Calculated properties

## α-Al2O3 in R-3c, #167, defect pair of a substitutional Cl impurity at the O site and a vacancy on the O sublattice (Cl_O–V_O), charge-state-specific ground-state geometry
DD-r2SCAN results
remark: not checked against measurements
(+1/0) level relative to the valence band maximum: 7.89 eV
pressure dependence of the (+1/0) level above E_V, d(E_T − E_V)/dP: 22 meV/GPa
pressure derivative of the (+1/0) level depth below the conduction-band minimum: 29 meV/GPa

## As on Se's site in free-standing monolayer 1T-PtSe2
r2SCAN+rVV10 with spin–orbit coupling results
remark: such values missed their lab check
(+1/0) level relative to the valence band maximum: -0.28 eV
donor ionization energy (+1/0): 1.68 eV
ε(+1/0) − E_vac: -6.03 eV
acceptor ionization energy (0/-1): 0.66 eV
(0/-1) level's depth below the conduction band minimum: 0.74 eV
ε(0/-1) − E_vac: -5.09 eV

## zinc-blende InP in F-43m, Na on In's site, in its lowest form at each charge
HSE06 results
(-1/-2) level relative to the valence band maximum: 0.52 eV
pressure dependence of the (-1/-2) level above E_V, d(E_T − E_V)/dP: -4 meV/GPa
pressure derivative of the (-1/-2) level depth below the conduction-band minimum: 92 meV/GPa

## an extra Cu atom in amorphous WO3, mean over cells' lowest sites
r2SCAN results
remark: not checked against measurements; a learned potential made the glass
(+2/+1) level relative to the valence band maximum: 1.87 eV

## Si, Sc in an interstitial position (Sc_i), μ_tot(q = +3) = 0 μB, μ_tot(q = +2) = 1 μB
HISS results
remark: this method missed its lab check
(+3/+2) level relative to the valence band maximum: 0.24 eV
(+3/+2) level's depth below the conduction band minimum: 1.18 eV

## O_S point defect in suspended monolayer 1T-HfS2
rev-vdW-DF2 results
remark: such values missed their lab check
(+2/0) level relative to the valence band maximum: -0.87 eV
(+2/0) level's depth below the conduction band minimum: 2.09 eV
ε(+2/0) − E_vac: -7.39 eV

## 3C-SiC in F-43m, #216, N in an interstitial position (N_i)
r2SCAN with HSE06 band edges results
remark: a lower state may be missing
(+2/+1) level relative to the valence band maximum: 0.54 eV
(+2/+1) level's depth below the conduction band minimum: 1.68 eV
(+1/0) level relative to the valence band maximum: 1.25 eV
donor ionization energy (+1/0): 0.98 eV

## alpha-Ga2O3, Cr in an interstitial position (Cr_i)
r2SCAN with HSE06 band edges results
remark: a lower state may be missing; less sure for a partly filled d or f shell; an unsure finite-size correction; the host's gap may be too narrow
(+4/+3) level relative to the valence band maximum: 0.89 eV
(+4/+3) level's depth below the conduction band minimum: 3.75 eV
(+3/+2) level relative to the valence band maximum: 3.71 eV
(+3/+2) level's depth below the conduction band minimum: 0.93 eV

## Se_In in free-standing monolayer InSe
rev-vdW-DF2 results
remark: such values missed their lab check
acceptor ionization energy (0/-1): 0.91 eV
(0/-1) level's depth below the conduction band minimum: 0.56 eV
ε(0/-1) − E_vac: -5.25 eV
(-1/-2) level relative to the valence band maximum: 2.38 eV
(-1/-2) level's depth below the conduction band minimum: -0.92 eV
ε(-1/-2) − E_vac: -3.78 eV

## 2H-WSe2 in P63/mmc, #194, substitutional Sn impurity at the W site (Sn_W)
HSE06 results
acceptor ionization energy (0/-1): 0.57 eV
(0/-1) level's depth below the conduction band minimum: 0.95 eV
(-1/-2) level relative to the valence band maximum: 1.12 eV
(-1/-2) level's depth below the conduction band minimum: 0.40 eV

## In3AlAs4 in P-43m, Sn on In's site, an ordered alloy
HSE06 + a hydrogenic model with r2SCAN's band mass results
remark: spin-orbit coupling matters here, and is left out; this method missed its lab check
(+1/0) level relative to the valence band maximum: 1.04 eV
donor ionization energy (+1/0): 0.00 eV

## GaN, substitutional Pd impurity at the Ga site (Pd_Ga), μ_tot(q = +1) = 2 μB, μ_tot(q = 0) = 3 μB
r2SCAN results
remark: this method missed its lab check
(+1/0) level relative to the valence band maximum: 0.25 eV
donor ionization energy (+1/0): 2.11 eV